Simulation summary

aqueous SiH(SiH₃)₂-SiH₃ + H2O reaction assisted by H₃PO₄ (Si–Si cleavage in a cluster model of silicon), 3 further explicit waters, etchant at 1 mol/L, associative path by LC-ωPBE-D3(BJ)/SMD//B3LYP-D4 (remark: this method missed its lab check; in ωB97M-V/SMD it lies below a neighboring minimum, so is no barrier from that side) -> ΔG‡(TS1) relative to separated reactants (Si–O formation + 2 H transfers, 25 °C) 143.7 kJ mol⁻¹
Si-H oxidation of Si(OH)F₂-H by H₂O₂(aq), 3 further explicit waters, etchant at 1 mol/L, multistep oxidation by PBE0-D3(BJ)/SMD//B3LYP-D4 (remark: this method missed its lab check; in ωB97M-V/SMD it lies below a neighboring minimum, so is no barrier from that side) -> ΔG‡(TS1) vs. separated reactants (Si–O formation + H transfer, 25 °C) 37.1 kJ mol⁻¹
water attack on GeH(SiH₃)F–H (molecular model of SiGe) with Ge–H bond scission in the aqueous phase, 3 further explicit waters, in pure water, associative path by LC-ωPBE-D3(BJ)/SMD//B3LYP-D4 (remark: this method missed its lab check; no saddle was found, so a constrained structure stands in for it) -> relative Gibbs energy of TS1 (Ge-O formation, 25 °C, separated reactants taken as zero) 22.1 kJ mol⁻¹
Ge-H oxidation in Ge(SiH₃)₂F-H (SiGe model cluster) by CH3COOOH(aq), 3 further explicit waters, etchant at 1 mol/L, multistep oxidation by LC-ωPBE-D3(BJ)/SMD//B3LYP-D4 (remark: this method missed its lab check; no saddle was found, so a constrained structure stands in for it) -> relative Gibbs energy of TS1 (Ge-O formation, 25 °C, separated reactants taken as zero) 25.2 kJ mol⁻¹
the aqueous cleavage of the W-O bond of WO2(OH)-OWO2OH (a cluster model of WO3) by two HF, 3 further explicit waters, etchant at 1 mol/L, its parts already together, a path on which the metal first binds the new group by ωB97M-V/SMD//B3LYP-D4 (remark: this method missed its lab check; in ωB97M-V/SMD it lies below a neighboring minimum, so is no barrier from that side; includes the metal's uptake of water; the metal may hold too few waters; forms with a further bridge, which can be much lower, were left out) -> relative Gibbs energy of TS1 (W-F formation, 25 °C, separated reactants taken as zero) 13.6 kJ mol⁻¹
SiHF-Si bond cleavage on model Si(100) (edge of a Si10 cage, H caps, etchant: F⁻, solvent: water), 3 further explicit waters, etchant at 1 mol/L, associative path by r2SCAN-D4/SMD//B3LYP-D4 (remark: this method missed its lab check; no saddle was found, so a constrained structure stands in for it; in ωB97M-V/SMD it lies below a neighboring minimum, so is no barrier from that side) -> relative Gibbs energy of TS1 (Si-F formation, 25 °C, separated reactants taken as zero) 32.0 kJ mol⁻¹
combined attack of HF and H₃O⁺ on a GeH₂(SiH₃)-OH cluster representing SiGe with Ge–O bond rupture in aqueous medium, 3 further explicit waters, etchant at 1 mol/L, its parts already together, associative path by ωB97M-V/SMD//B3LYP-D4 (remark: this method missed its lab check; no saddle was found, so a constrained structure stands in for it) -> ΔG‡(TS1) vs. separated reactants (Ge–F formation + H transfer, 25 °C) 26.0 kJ mol⁻¹, free energy of the second transition state (Ge–O bond breaking) relative to the isolated reactants at 25 °C 12.9 kJ mol⁻¹
aqueous cleavage of the As-O bond of As(OH)2-OAs(OH)2 (a cluster model of the native oxide of a III-V compound of As) by water, 3 further explicit waters, in pure water, associative path by LC-ωPBE-D3(BJ)/SMD//B3LYP-D4 (remark: this method missed its lab check; in ωB97M-V/SMD it lies below a neighboring minimum, so is no barrier from that side) -> relative Gibbs energy of TS1 (As-O formation, 25 °C, separated reactants taken as zero) 83.1 kJ mol⁻¹
Si–Si bond cleavage by water in the Si cluster model SiH₂(OH)-SiF₃ in the aqueous phase, 3 further explicit waters, in pure water, associative path by r2SCAN-D4/SMD//B3LYP-D4 (remark: this method missed its lab check; in ωB97M-V/SMD it lies below a neighboring minimum, so is no barrier from that side; the vibrations don't confirm a saddle) -> relative Gibbs energy of TS1 (Si-O formation, 25 °C, separated reactants taken as zero) 24.0 kJ mol⁻¹
aqueous cleavage of the Si-O bond of SiF3-OSO2OH (a cluster model of SiO2 in sulfuric acid) by HF2⁻, 3 further explicit waters, etchant at 1 mol/L, associative path by LC-ωPBE-D3(BJ)/SMD//B3LYP-D4 (remark: this method missed its lab check; no saddle was found, so a constrained structure stands in for it) -> relative Gibbs energy of TS1 (Si-F formation, 25 °C, separated reactants taken as zero) -56.0 kJ mol⁻¹
Si etch reaction in which OH⁻(aq) accompanied by N(CH₃)₄⁺(aq) cleaves the Si-Si bond of the model cluster Si(SiH₃)F₂-SiH₃, 3 further explicit waters, etchant at 1 mol/L, its parts already together, associative path by ωB97M-V/SMD//B3LYP-D4 (remark: this method missed its lab check; in ωB97M-V/SMD it lies below a neighboring minimum, so is no barrier from that side) -> ΔG‡(TS1) relative to separated reactants (Si–O formation + 2 H transfers, 25 °C) 20.6 kJ mol⁻¹
acidic hydrolysis of SiF₃-OSi(NH₂)₃ (a SiON cluster model) at the Si-O bond by H₃O⁺ in aqueous solution, 3 further explicit waters, etchant at 1 mol/L, associative path by ωB97M-V/C-PCM//B3LYP-D4 (remark: this method missed its lab check; no saddle was found, so a constrained structure stands in for it) -> relative Gibbs energy of TS1 (Si-O formation, 25 °C, separated reactants taken as zero) 0.8 kJ mol⁻¹
aqueous-phase Si–Br bond breaking by F⁻ attack on a SiH₂(SiH₃)–Br cluster representing silicon after halogen etching, 3 further explicit waters, etchant at 1 mol/L, associative path by PBE0-D3(BJ)/SMD//B3LYP-D4 (remark: this method missed its lab check; no saddle was found, so a constrained structure stands in for it) -> relative Gibbs energy of TS1 (Si-F formation, 25 °C, separated reactants taken as zero) 32.7 kJ mol⁻¹, free energy of the second transition state (Si–Br bond breaking) relative to the isolated reactants at 25 °C 1.2 kJ mol⁻¹
the aqueous cleavage of the W-O bond of WO2(OH)-OWO2OH (a cluster model of WO3) by HF2⁻, 3 further explicit waters, etchant at 1 mol/L, a path on which the metal first binds the new group by LC-ωPBE-D3(BJ)/SMD//B3LYP-D4 (remark: this method missed its lab check; in ωB97M-V/SMD it lies below a neighboring minimum, so is no barrier from that side; includes the metal's uptake of water; the metal may hold too few waters; forms with a further bridge, which can be much lower, were left out) -> relative Gibbs energy of TS1 (W-F formation, 25 °C, separated reactants taken as zero) -32.5 kJ mol⁻¹, ΔG(separated reactants → W-O cleavage TS3) at 25 °C -39.3 kJ mol⁻¹
splitting of the silicon–bromine bond of Si(SiH₃)₃–Br (a cluster mimicking silicon etched with a halogen) by solvent water with assistance from H₃PO₄, 3 further explicit waters, etchant at 1 mol/L, associative path by r2SCAN-D4/SMD//B3LYP-D4 (remark: this method missed its lab check; no saddle was found, so a constrained structure stands in for it) -> relative Gibbs energy of TS1 (Si-O formation, 25 °C, separated reactants taken as zero) 42.1 kJ mol⁻¹
Si-Si bond oxidation by H₂O₂ in water (silicon cluster model SiH(SiH₃)₂-SiH₃), 3 further explicit waters, etchant at 1 mol/L, multistep oxidation by ωB97M-V/SMD//B3LYP-D4 (remark: this method missed its lab check; in ωB97M-V/SMD it lies below a neighboring minimum, so is no barrier from that side) -> ΔG‡(TS1) relative to separated reactants (Si–O formation + 2 H transfers, 25 °C) 101.4 kJ mol⁻¹